Computed values

| formula | space group | system | method | remark | ¹⁹F principal hyperfine coupling constant (smallest in magnitude) [MHz] | intermediate-magnitude principal value of the ¹⁹F hyperfine tensor [MHz] | largest-magnitude ¹⁹F HFC tensor principal component [MHz] | core-polarisation correction to a$_{iso}$(¹⁹F) [MHz] |
|---|---|---|---|---|---|---|---|---|
| zirconium(IV) silicate | I4$_{1}$/amd | F at the O position (FO), charge 0, spin 1/2, about Cs symmetry, nucleus: F with 1 Si at 1.65 Å and 1 Zr at 2.28 Å, part of the defect, 2.83 Å from the atom with the most spin | DFT-HSE06 | this charge is never the stable one; in a test radical the isotropic part was over 25% off the all-electron value | 512 | 514 | 596 | -6.71 |
| α-Al2O3 | R-3c | Ca on Al's site next to F on O's site, charge +1, spin 1/2, about C1 symmetry, nucleus: F with 2 Al at 1.83 to 1.99 Å and 1 Ca at 2.10 Å, part of the defect, 5.73 Å from the atom with the most spin | DFT-HSE06 | in a test radical the isotropic part was over 25% off the all-electron value | 0.95 | -1.46 | -1.93 | 0.04 |